Crystal; Space group; Case; Functional; Remark; Result
gaseous SiEt3Cl; -; name: chlorotriethylsilane; ωB97M-V//ωB97X-D3(BJ); -; energy of the relaxed cation relative to the cation at the neutral geometry -0.78 eV
gas-phase dissociative ionization e⁻ + BH2(NHMe) → BH2 + NHMe⁺ (rearranged) + 2 e⁻; -; -; PBE0-D3(BJ)//ωB97X-D3(BJ); not checked against measurements; thermodynamic threshold energy at 0 K 11.84 eV
Cu₂O(100) surface bearing 5.6 bridging OH groups per nm², representing the native oxide of copper; -; "reaction Ru(PhEt)(Et-chd) → C16H21Ru* + H* (by C-H scission; Ru(PhEt)(Et-chd) = (1-ethyl-1,4-cyclohexadiene)(ethylbenzene)ruthenium), simulation cell cross-section 1.43 nm²"; rev-vdW-DF2//r²SCAN+rVV10; "r2SCAN+rVV10 missed its lab check on barriers; a lower path may exist; crowded by its periodic images"; "activation barrier relative to the adsorbed state 1.57 eV; energy of the transition state with respect to the separated reactants 0.67 eV"
[Fe(C₆H₅O₇)(OH)(H₂O)₂]⁻ in aqueous solution; -; "octahedral, sextet, ligand bound by 1 alcohol O and 2 carboxyl O, protonated at carboxyl O; ligand, in any protonation state: citrate"; B3LYP-D4/C-PCM with no outer waters; -; "bond length from Fe to the ligand's alcohol O 1.937 Å; smallest bond length r(Fe–O) to a ligand carboxyl group 2.055 Å; longest Fe–O(carboxyl) bond length 2.080 Å; length of the Fe–O(H) bond 1.881 Å; shortest Fe–O(water) distance 2.177 Å; longest Fe–water bond distance 2.183 Å"
GaN (wurtzite), Ca content 4.17% and Ta content 2.08% of cation sites; -; zero stress, one Ga₄₅Ca₂TaN₄₈ special quasirandom structure (SQS); hybrid DFT (HSE06); not checked against measurements; "a-axis length 3.216 Å; lattice constant c 5.207 Å"
third intermediate in the aqueous cleavage of the Si-O bond of SiF3-OSi(NH2)3 (a cluster model of silicon oxynitride) by OH⁻; -; "3 further explicit waters, etchant at 1 mol/L, associative path; at this point: adduct"; ωB97M-V/SMD//B3LYP-D4; -; "Si–O(leaving group) Wiberg bond index 0.57; IAO-derived charge of the silicon center 1.93 e; IAO charge on the leaving O -1.04 e"
slab model of the antipolar orthorhombic Pbca Hf₀.₅Zr₀.₅O₂ (010) surface (free-standing, 6 cation layers); -; Miller indices referred to a 10.0 × 5.2 × 5.1 Å cell, alternating Hf and Zr planes, 2 H₂O adsorbed per 51 Å² cell on each surface; r²SCAN+rVV10; this method missed its lab check; "surface energy (mean of both faces, relative to the crystal and free H2O at 0 K) 0.57 J m-2; adsorption energy per H₂O relative to the bare film (negative if favorable) -2.408 eV"
gaseous (1,5-cyclooctadiene)dimethylplatinum (PtMe2(cod)); -; "C atom (bonded to 3 H and Pt; one of 2 alike), free molecule"; PBEsol ΔSCF on r²SCAN+rVV10 geometries; its lab check passed, but lacked some of these elements; "C 1s binding energy (referenced to the vacuum level, calibrated to one measured line) 288.92 eV; C 1s core-level shift with respect to C bound to 4 H atoms in gaseous CH₄ -1.92 eV"
Si₀.₅Ge₀.₅(100)-(2×1), initially with one H on each dimer atom, in which 0.8 H per nm² have been swapped for F; -; 1.23 nm^2 surface supercell; r²SCAN+rVV10; "one random arrangement of the alloy; this method missed its lab check on level shifts"; ΔE_vac vs. the unmodified surface (referenced to the potential deep in the slab) 0.17 eV
slab model of the antipolar orthorhombic Pbca ZrO₂ (100) surface (free-standing, 6 cation layers); -; indexed using lattice constants 10.1 × 5.3 × 5.1 Å, double-sided O adsorption as peroxo species, +2 O per face per lateral cell of 27 Å²; r²SCAN+rVV10; not checked against measurements; "avg. bond length of surface O (CN = 4) 2.19 Å; Bader partial charge averaged over surface oxygen atoms bridging 4 cations -1.35 e; mean bond length of peroxide O bound to 1 cation (at the surface) 1.97 Å; mean Bader charge of peroxide O bound to 1 cation (at the surface) -0.59 e; mean bond length of peroxide O bound to 2 cations (at the surface) 2.15 Å; mean Bader charge of peroxide O bound to 2 cations (at the surface) -0.65 e"
the reaction CF3C(O)CC(CF3)O* → CC(CF3)O* + CF3CO* on Rh(111); -; -; rev-vdW-DF2; -; "d_TS(C–C) of the breaking bond 1.95 Å; imaginary frequency of the transition state (magnitude, rigid slab) 354 cm⁻¹; net charge on the adsorbate at the saddle point (Bader partitioning) -1.08 e; ΔZPE‡ (forward) -0.09 eV"
fourth transition state in the aqueous cleavage of the Ge-Si bond of Ge(SiH3)F2-SiH3 (a cluster model of SiGe) by HF2⁻; -; "3 further explicit waters, etchant at 1 mol/L, associative path; at this point: Ge-Si breaks"; B3LYP-D4/C-PCM; -; "distance between the central Ge and the leaving Si 3.373 Å; imaginary frequency magnitude 100 cm⁻¹"
dissociative (e,2e) reaction of gas-phase NiHBr leading to neutral NiH and the Br⁺ ion; -; -; ωB97M-V//ωB97X-D3(BJ); not checked against measurements; thermodynamic threshold energy at 0 K 14.46 eV
a shorted capacitor of wurtzite Al0.67Sc0.33N (0001) between Ti-ended TiN(111) electrodes; -; 8 cation planes thick, ordered alloy with zigzag chains of the rarer cation, rock-salt TiN strained to fit the film, abrupt single-domain model, with 2/3 N added for each outermost cation at its top interface, at the bottom electrode; PBEsol with a finer k-mesh on r²SCAN+rVV10 geometries; "the same calculation in r2SCAN+rVV10 missed its lab check; the electrode is strained by up to 5.6%; an electrode reconstructed; includes any change in the interface's bonding"; change in electron barrier height on polarisation reversal (pointing away from the electrode minus towards it) -0.97 eV
diamond-cubic Ge; Fd-3m; interstitial Sb, in the lowest form on its migration path; hybrid DFT (HSE06); "a rival form or path lies close; the same calculation in r2SCAN missed its lab check"; "P_min (q = +1, E_F at VBM), lowest principal value of the elastic dipole tensor P_ij (P > 0 for expansion) 13.4 eV; median eigenvalue of P_ij for q = +1 and E_F = E_v (positive = lattice expansion) 14.9 eV; most positive principal value of the elastic dipole tensor for charge state +1, Fermi level pinned at the VBM (positive for an expansive defect) 18.6 eV"
bare W(110) surface; -; "reaction HfCp(NMe2)3 → Hf(C5H5)(NMe2)2* + NMe2* (HfCp(NMe2)3 = (cyclopentadienyl)tris(dimethylamido)hafnium) at a full inhibitor layer of trimethylamine (bound by NMe3 → C3H8N* + ½ H2; 3.4 per nm²), simulation cell cross-section 1.48 nm²"; optB88-vdW//r²SCAN+rVV10; "not checked against measurements; from a constrained structure, not a true saddle"; "energy of the transition state with respect to the separated reactants 3.17 eV; activation barrier relative to the adsorbed state 4.04 eV; ΔE_TS = E_TS(with inhibitor) − E_TS(without inhibitor), best site on each surface 5.40 eV"
the reaction CH2N* → HCN* + H* on Mo(110); -; -; rev-vdW-DF2; this method missed its lab check; activation energy from the adsorbed reactant 0.38 eV
4H-SiC; No. 186; Coᵢ defect, 4H polytype, charge 0, spin 1/2, about Cs symmetry, nucleus: C with 4 Si at 1.82 to 1.99 Å and 1 Co at 1.98 Å, 1.98 Å from the atom with the most spin, mean of 2 alike; r²SCAN on HSE06 geometries; "this charge is never the stable one; in a test radical the isotropic part was over 25% off the all-electron value"; "A_iso(¹³C) 9.61 MHz; ¹³C anisotropic hyperfine parameter b (A∥ = a + 2b) 6.97 MHz"
an O vacancy near the interface of nitrided SiO2 on the polar faces of 4H-SiC; -; 0.9 Å into the amorphous SiO2 from interface 1, the Si face, (0001), of 4H-SiC against nitrided SiO2; DFT (r2SCAN); "one site in one model; shallow levels aren't counted"; stable charge state q for all Fermi levels in the 4H-SiC gap 0.00 e
amorphous Ga-Zn oxide (Ga:Zn = 1:1); -; "O atom (bonded to 2 Ga and 1 Zn; 2.96 Å from the defect) at an O vacancy holding one H (charge -1; as H on metal; the missing O was bonded to 1 Ga and 3 Zn; nearest metals Ga at 1.5 Å, Zn at 1.7 Å, Zn at 1.8 Å, Zn at 2.0 Å and Ga at 3.3 Å)"; HSE06 on r²SCAN geometries; "such values missed their lab check; a learned potential made the glass; metals trap two of the electrons, and in HSE06 such forms are almost never as stable as charge +1; the sign means little, as η is near 1"; ¹⁷O QCC (C_Q) 5.01 MHz
CuCl⁻ + NH₃ channel of dissociative attachment to CuCl(NH₃) in the gas phase; -; -; PBE0-D3(BJ)//ωB97X-D3(BJ); not checked against measurements; thermodynamic threshold energy at 0 K 0.39 eV
perovskite LaYbO3; -; stress-free, space group Pnma, pseudocubic axes a ≤ b ≤ c; DFT (LDA); this method missed its lab check; "unit-cell dimension a 4.118 Å; b lattice parameter 4.122 Å; lattice parameter c 4.122 Å; formula unit volume V_fu 69.94 Å3"
EtSH adsorbed on amorphous HfO2 with 6.7 OH per nm²; -; non-dissociative adsorption, θ = 0.84 nm⁻²; RPA@PBEsol//r²SCAN+rVV10; "not checked against measurements; one small patch, and a learned potential made the glass"; adsorption energy, negative when adsorption is favourable -0.74 eV
the gas-phase reaction Sn(OiPr)4 + HF → SnF(OiPr)3 + iPrOH; -; -; r²SCAN-D4//PBE0-D3(BJ); not checked against measurements; ΔH(298 K) of reaction -30.6 kJ/mol